{"compound": "Er4Pb2C", "space_group": "I4/mmm", "method": "DFT (r2SCAN)", "bulk modulus [GPa]": 73}
{"compound": "BiZr2NbO8", "space_group": "P-1", "method": "r2SCAN+rVV10", "net magnetic moment [μB per atom]": 0.0}
{"compound": "TbPdTl", "space_group": "P-62m", "system": "interstitial H", "method": "DFT (r2SCAN)", "remark": "4f moments left out", "binding energy of one added H atom [eV]": 0.40, "volume that one added H atom takes up [Å³]": 3.5, "change of the cell's net moment with one H atom added [μB]": 0.00}
{"compound": "SrLaCl5", "space_group": "C2/c", "method": "DFT (r2SCAN)", "electronic permittivity by r2SCAN": 3.36}